Calculated properties

Crystal	Symmetry	Case	Functional	Result
La2YSc	Cm	neutral Sc vacancy, 36-atom cell	PBEsol	density of states within about 0.4 eV of the Fermi level 1.518 states/eV per atom
HfRh6Si4	P-6m2	Co substituting for Rh (5-fold site), 1 in 18	r2SCAN+rVV10	density of states within about 0.4 eV of the Fermi level 0.394 states/eV per atom
CoRu5	#164	cobalt-site nickel, 25% Ni	PBEsol	density of states within about 0.4 eV of the Fermi level 0.933 states/eV per atom; spin polarisation near the Fermi level -2.12 %; largest spin moment on one atom 1.191 μB
AuZr	#123	gold-site lithium, 1 in 16	HSE06	density of states within about 0.4 eV of the Fermi level 0.854 states/eV per atom
Sn5Ge6Si5	P3m1	neutral Ge vacancy (site 1 of 6), 64-atom cell	r2SCAN+D3(BJ)	density of states within about 0.4 eV of the Fermi level 0.131 states/eV per atom
Cu8InMg3	#156	magnesium-site tin (next to 12 Cu, 1 In and 3 Mg), 1 in 9	r²SCAN	density of states within about 0.4 eV of the Fermi level 0.333 states/eV per atom
Cu9YZr2	#166	neutral copper vacancy (site 2 of 3), 36-atom cell	HSE12s	density of states within about 0.4 eV of the Fermi level 0.587 states/eV per atom
karelianite (O3V2)	-	oxygen-site sulfur, 1 in 24	HSE06	density of states within about 0.4 eV of the Fermi level 0.009 states/eV per atom; net spin moment of the cell 32 μB; largest spin moment on one atom 1.672 μB
AgAl6Ca	#123	neutral silver-on-calcium antisite defect, 32-atom cell	r2SCAN+rVV10	density of states within about 0.4 eV of the Fermi level 0.272 states/eV per atom
Ag4As3Ba2Bi	#115	neutral arsenic vacancy (4-fold site), 30-atom cell	PBEsol	density of states within about 0.4 eV of the Fermi level 0.277 states/eV per atom
C2Ge3	#119	-	r2SCAN+SOC	density of states within about 0.4 eV of the Fermi level 0.075 states/eV per atom
Ru2Te3	#148	-	HISS	density of states within about 0.4 eV of the Fermi level 0.321 states/eV per atom